formula  symmetry  theory  average DOS within approximately ±0.4 eV of the Fermi level [states/eV per atom]
Nb₅Ta₂  C2/m, monoclinic  PBEsol  1.340